According to PBEsol, tetragonal AlBiCa2O6 [I4/m, no. 87] has an E_form of -2.35 eV/atom.

At the r2SCAN+D3(BJ) level, SrCaO2 [R-3m] (-2% biaxial strain in the (0001) plane) shows a calculated lowest direct band-gap energy E_dir of 4.126 eV.

According to HSE06, hexagonal Ag3Sr [P6_3/mmc, no. 194] has a volume of 25.4 Å3/atom.

At the r2SCAN level, tetragonal La2Mg2OSb2 [I4/mmm, no. 139] shows a mass density of 5.922 g/cm³, a ⟨dNN⟩ of 2.602 angstrom, an a-axis lattice constant of 4.499 angstrom, a cell parameter along the c axis of 16.24 angstrom and an avg. NN distance at the O site (6 neighbors) of 2.391 angstrom.

According to B3PW91, rhombohedral Lu2NaNbO6 [R3, no. 146] (R3 atomic arrangement with 100% mixed pairs) has a calculated band gap of 5.81 eV.

According to mTASK, Ga5Al3Se7S [P3m1] (at 2 GPa) has a CBM effective mass of 0.66 m_e.

At the HSE06 level, monoclinic MgS3Si [C2/c, no. 15] (remark: doubtful: it includes the strain energy of another functional's geometry) shows an E_form of -0.99 eV/atom.

According to PBEsol+D3(BJ), C6H8O4 [P1] (at 4 GPa) (remark: doubtful: the cell's symmetry or starting geometry may have kept it from a lower structure) has a hole conductivity effective mass (directional harmonic mean) of 4.207 m_e.

At the BEEF-vdW level, tetragonal Al5RhTi4 [P4/mmm, no. 123] shows a bulk modulus B of 123 GPa.

At the WC level, tetragonal CMn2NiZn [P4/mmm, no. 123] (parallel magnetic moments) shows a largest atomic spin magnetic moment of 1.920 μ_B.

At the r2SCAN level, tetragonal AuEuFTe [P4/nmm, no. 129] shows a magnetic moment per atom of 1.75 μ_B/atom.

According to HSE06, trigonal Ga2Mg3Pd4 [P-3m1, no. 164] (under biaxial strain of +2.4% in the (0001) plane, other dimensions fixed) has a ⟨σ∥⟩ (tension positive) of 5.547 GPa.

According to r2SCAN, orthorhombic AlCu3Ti [Cmcm, no. 63] has a Debye temperature from elastic constants of 432.5 K.

According to PBEsol+DMFT, Sc4TiCd5 [P4/mmm] (+1% biaxial strain in the (110) plane) has a largest screened d-shell local moment in the paramagnetic phase of 0.802 μ_B, a max. d-shell μ_inst of 1.914 μ_B and a quasiparticle mass enhancement of 1.217.

According to rev-vdW-DF2, cubic O2P [Im-3, no. 204] (remark: doubtful) has a CBM effective mass of 7.01 m_e.

At the SCAN level, triclinic AsMgPSi [P1, no. 1] (P1 atomic arrangement with 58% mixed pairs) shows a volume of 21.9 Å3/atom.